FeNi₈Si₂ (iron nickel silicide) in Immm, #71
functional: r²SCAN
max. atomic-sphere spin moment ms: 3.15 μB

Zr₂Cr₄Al₃C₃ i-MAX phase
functional: r²SCAN
max. atomic-sphere spin moment ms: 1.34 μB
E(best non-AM order) − E(best AM order): -33 meV per magnetic atom

NbFe2B4 in Immm
functional: r²SCAN
max. atomic-sphere spin moment ms: 2.01 μB

Rb₂MgNp₂Se₆ (rubidium magnesium neptunium selenide) in C2/m, #12
functional: r²SCAN+rVV10
max. atomic-sphere spin moment ms: 3.05 μB

Cr1 O6 Pb1 Te1 in C2, #5
functional: r²SCAN
max. atomic-sphere spin moment ms: 1.65 μB

Cs₂LiMoBr₆ (cesium lithium molybdenum bromide) in Fm3̄m, #225
functional: r²SCAN+U+rVV10
max. atomic-sphere spin moment ms: 2.32 μB

Cs₂PaUSe₄ (cesium protactinium uranium selenide) in P2/m, #10
functional: r²SCAN+rVV10
max. atomic-sphere spin moment ms: 2.65 μB

intermetallic NbMn₂ in Fd3̄m, #227
functional: r²SCAN
max. atomic-sphere spin moment ms: 2.99 μB
E(best non-AM order) − E(best AM order): -11 meV per magnetic atom

K2VBr4F2 in I4/mmm
functional: r²SCAN+U+rVV10
max. atomic-sphere spin moment ms: 0.74 μB

CoVAsO6 in P-31c
functional: r²SCAN+U
max. atomic-sphere spin moment ms: 2.65 μB
average spin splitting in the highest 1 eV of occupied states: 0.023 eV
average spin splitting in the lowest 1 eV of unoccupied states: 0.012 eV
E(best non-AM order) − E(best AM order): 1.9 meV per magnetic atom

intermetallic MnRh₈Pt₂ in C2/m, #12
functional: r²SCAN
max. atomic-sphere spin moment ms: 3.71 μB

intermetallic Hf₃Mn₂Fe in P4/mmm, #123
functional: r²SCAN
max. atomic-sphere spin moment ms: 2.95 μB